Computed values

Fr2AgGaF6 (space group Fm-3m, No. 225) / DFT-r2SCAN / ε(0): 8.3
WPt5 (space group P-62m, No. 189) / WC / atomic volume: 15.1 Å^3/atom
BaPtInSn2 (space group Imm2, No. 44) / DFT-r2SCAN / mean density of states in a window of roughly ±0.2 eV centred on E_F: 0.392 states/eV per atom / free-carrier plasma energy averaged over all directions: 4.032 eV / ⟨ρλ⟩ (orientational average): 21.07 10⁻¹⁶ Ω m²
SrCaS2O8 (space group P-3m1) / DFT-PBEsol / atomic volume: 14.7 Å^3/atom
In6P4SbAs (space group Cm), -1.5% biaxial strain in the (010) plane / DFT-HSE06 / computed energy band gap: 0.63 eV
CsAuHgTe2 (space group Cmme, No. 67) / DFT-PBEsol (remark: without LO-TO splitting) / top zone-centre optical mode: 197 cm-1
γ-Si3N4, +1% (111) biaxial strain / DFT-HSE06 / computed min. direct gap: 4.552 eV / strain-induced change in total energy: 4.404 meV per atom / half-trace of the in-plane stress tensor (compression negative): 8.450 GPa [expt.: unstrained Si3N4 (c (cubic), Fd-3m): band gap 4.8 eV]
Mo6RuNi (space group Pm-3, No. 200) / MACE-MPA-0 (machine-learned potential) / Hill shear modulus: 86.61 GPa / polycrystalline Young's modulus (Hill): 234.6 GPa / C11: 425.5 GPa / C12: 189.4 GPa / C44: 70.26 GPa / Poisson's ratio (Hill): 0.354
AlCoCuNi (space group Pmmm, No. 47) / DFT-r2SCAN (remark: without LO-TO splitting) / top zone-centre optical mode: 357 cm-1
SrAg2PbS4 (space group I-42m), -0.75% uniaxial strain along [100] / DFT-r2SCAN / c-axis lattice parameter: 7.813 angstrom / density: 5.598 g/cm^3 / mean nearest-neighbour distance: 2.604 angstrom / minimum first-shell distance around S: 2.480 angstrom / first-shell S bond distance (max.): 2.483 angstrom / ⟨ε_⊥⟩: 0.254 %
Rh7Ga (space group Fm-3m, No. 225) / PBEsol+DMFT / maximum PM-phase persistent d-shell moment: 0.114 μB / largest unscreened (instantaneous) d-shell local moment: 1.347 μB / QP mass enhancement: 1.208
BaCa2Ag (space group P4/mmm, No. 123) / HISS+SOC / computed energy band gap: 0.00 eV